compound & symmetry & system & method & remark & result \\
\hline
MnCr$_{2}$O$_{4}$ (manganese(II) chromite) & #216 & -1% biaxial strain in the (001) plane & SevenNet-0 (machine-learned potential) & - & E(ε) − E(0) 0.700 meV per atom; ⟨σ$_{∥}$⟩ (tension positive) -0.966 GPa \\
ScInGa2N4 & Pm & +4.5% uniaxial strain along [100], other dimensions held & MACE-MPA-0 (machine-learned potential) & - & E(ε) − E(0) 17.39 meV per atom; applied uniaxial stress (σ > 0 for tension) 9.064 GPa \\
t-zirconium(IV) oxide & - & -0.5% biaxial strain in the (001) plane & rev-vdW-DF2 & doubtful: the cell isn't fully relaxed & E(ε) − E(0) 1.067 meV per atom; ⟨σ$_{∥}$⟩ (tension positive) -2.855 GPa \\
Cu$_{2}$PbO$_{2}$ & #15 & -1.5% biaxial strain in the (001) plane & PET-OMat-S (machine-learned potential) & - & E(ε) − E(0) 1.657 meV per atom; ⟨σ$_{∥}$⟩ (tension positive) -1.074 GPa \\
wurtzite BeTe & P63mc & -1.5% biaxial strain in the (0001) plane & DFT (PBEsol) & - & E(ε) − E(0) 4.698 meV per atom; ⟨σ$_{∥}$⟩ (tension positive) -2.343 GPa \\
HfO2 & - & sheet, +2.4% biaxial strain in its plane & DFT (PBE) & - & E(ε) − E(0) 20.74 meV per atom; average in-plane stress (tensile positive) 4.493 N/m \\
MgO & Fm-3m & +2% uniaxial strain along [111] & rigid-ion Morse (force field) & - & E(ε) − E(0) 3.116 meV per atom; applied uniaxial stress (σ > 0 for tension) 5.295 GPa \\
SnGe2O6 & C2/c & +1% biaxial strain in the (001) plane & DFT (r2SCAN) & - & E(ε) − E(0) 1.490 meV per atom; ⟨σ$_{∥}$⟩ (tension positive) 1.788 GPa \\
Re3Mn3In2C2 & P4mm & +1% biaxial strain in the (110) plane & SevenNet-l3i5 (machine-learned potential) & not the ground state & E(ε) − E(0) 2.467 meV per atom; ⟨σ$_{∥}$⟩ (tension positive) 2.864 GPa \\
GaAl4As5 & R3m & +1% biaxial strain in the (11-20) plane & DFT (PBEsol) & - & E(ε) − E(0) 2.028 meV per atom; ⟨σ$_{∥}$⟩ (tension positive) 1.454 GPa \\
Cs$_{3}$ZnCl$_{5}$ & #140 & +3% uniaxial strain along [110] & DFT (PBEsol) & - & E(ε) − E(0) 1.318 meV per atom; applied uniaxial stress (σ > 0 for tension) 0.481 GPa \\
AlI$_{3}$ (aluminium triiodide) & - & two-dimensional crystal, +2% biaxial strain in its plane & DFT (PBE) & - & E(ε) − E(0) 4.276 meV per atom; average in-plane stress (tensile positive) 0.642 N/m \\
Ga$_{2}$TeSe & #164 & -1.5% uniaxial strain along [1-100] & MACE-MPA-0+D3(BJ) (machine-learned potential) & - & E(ε) − E(0) 1.193 meV per atom; applied uniaxial stress (σ > 0 for tension) -0.944 GPa \\
W$_{3}$MoS$_{4}$Se$_{4}$ & #25 & -2% biaxial strain in the (010) plane & PET-OMat-S+D3(BJ) (machine-learned potential) & - & E(ε) − E(0) 11.65 meV per atom; ⟨σ$_{∥}$⟩ (tension positive) -5.179 GPa \\
KLiNb$_{2}$Se$_{4}$ & #164 & +1% uniaxial strain along [11-20] & DFT (PBEsol) & - & E(ε) − E(0) 0.713 meV per atom; applied uniaxial stress (σ > 0 for tension) 1.149 GPa \\
ecandrewsite (zinc metatitanate) & - & +0.8% uniaxial strain along [11-20] & PET-MAD-S 1.6 (machine-learned potential) & - & E(ε) − E(0) 0.439 meV per atom; applied uniaxial stress (σ > 0 for tension) 1.694 GPa \\
HfSSe & #10 & +0.5% uniaxial strain along [001] & PET-OMat-S+D3(BJ) (machine-learned potential) & - & E(ε) − E(0) 0.212 meV per atom; applied uniaxial stress (σ > 0 for tension) 0.601 GPa \\
In$_{2}$GaAl$_{3}$N$_{6}$ & #8 & -2.25% biaxial strain in the (001) plane, other dimensions held & PET-OMat-S (machine-learned potential) & - & E(ε) − E(0) 15.83 meV per atom; ⟨σ$_{∥}$⟩ (tension positive) -9.447 GPa \\
KNbS3 & R3m & -1.5% uniaxial strain along [0001] & DFT (PBE) & - & E(ε) − E(0) 1.069 meV per atom; applied uniaxial stress (σ > 0 for tension) -0.811 GPa \\
Hf$_{2}$CoPt$_{3}$Si$_{4}$ & #115 & +4.5% biaxial strain in the (001) plane & MACE-MPA-0 (machine-learned potential) & - & E(ε) − E(0) 33.47 meV per atom; ⟨σ$_{∥}$⟩ (tension positive) 6.988 GPa \\
Pb$_{3}$Se$_{2}$Te & #12 & +2% biaxial strain in the (001) plane & PET-OMat-S (machine-learned potential) & - & E(ε) − E(0) 5.011 meV per atom; ⟨σ$_{∥}$⟩ (tension positive) 1.220 GPa \\
Ag$_{3}$Zn$_{3}$CdSn & #25 & +0.8% biaxial strain in the (100) plane & DFT (PBEsol) & doubtful & E(ε) − E(0) 0.629 meV per atom \\
Hf$_{2}$ZrS$_{6}$ & #148 & +2% biaxial strain in the (0001) plane, other dimensions held & SevenNet-0+D3(BJ) (machine-learned potential) & - & E(ε) − E(0) 8.991 meV per atom; ⟨σ$_{∥}$⟩ (tension positive) 3.213 GPa \\
YReRu$_{2}$Si$_{2}$ & #65 & +2% uniaxial strain along [100] & SevenNet-0 (machine-learned potential) & - & E(ε) − E(0) 2.449 meV per atom; applied uniaxial stress (σ > 0 for tension) 2.357 GPa \\
Na2FBr & Pmmn & -0.8% biaxial strain in the (100) plane & DFT (PBE) & - & E(ε) − E(0) 0.579 meV per atom; ⟨σ$_{∥}$⟩ (tension positive) -0.452 GPa \\
MoWO$_{6}$ & #38 & +1.6% biaxial strain in the (001) plane, other dimensions held & PET-OMat-S (machine-learned potential) & - & E(ε) − E(0) 8.698 meV per atom; ⟨σ$_{∥}$⟩ (tension positive) 5.884 GPa \\
ZrTiN2O & Cm & +0.8% uniaxial strain along [100] & DFT (PBEsol) & - & E(ε) − E(0) 0.337 meV per atom; applied uniaxial stress (σ > 0 for tension) 1.349 GPa \\
w-aluminium nitride & - & +1.5% biaxial strain in the (0001) plane & MEAM (force field) & - & E(ε) − E(0) 4.934 meV per atom; ⟨σ$_{∥}$⟩ (tension positive) 4.763 GPa \\
In$_{5}$GaN$_{6}$ & #156 & -1% uniaxial strain along [11-20] & GFN1-xTB (tight binding) & - & E(ε) − E(0) 0.450 meV per atom; applied uniaxial stress (σ > 0 for tension) -0.872 GPa \\
Cd3S2Se & C2/m & -3.6% biaxial strain in the (001) plane & DFT (PBEsol) & - & E(ε) − E(0) 23.53 meV per atom; ⟨σ$_{∥}$⟩ (tension positive) -5.016 GPa \\
C16 Zr2Ni & I4/mcm & +1% biaxial strain in the (001) plane & PET-OMAD-S (machine-learned potential) & - & E(ε) − E(0) 1.954 meV per atom; ⟨σ$_{∥}$⟩ (tension positive) 1.767 GPa \\
TiTaSi$_{2}$ & #71 & +3% biaxial strain in the (010) plane, other dimensions held & MACE-MPA-0 (machine-learned potential) & - & E(ε) − E(0) 35.02 meV per atom; ⟨σ$_{∥}$⟩ (tension positive) 11.36 GPa \\